{"compound": "AgCsCl3", "space_group": "I4/mmm", "system": "neutral Ag-site vacancy (4-fold site), 40-atom supercell, elemental reference states", "method": "r2SCAN+SOC", "remark": "doubtful: it includes the strain energy of another functional's geometry", "ΔE_f [eV]": 1.84}
{"compound": "Mg2PN3", "space_group": "Cmc21", "system": "Co substituting for Mg, 1 in 12", "method": "optB86b-vdW+U", "net spin magnetisation per cell [Bohr magnetons]": 3, "largest local magnetic moment (spin contribution) [Bohr magnetons]": 2.675}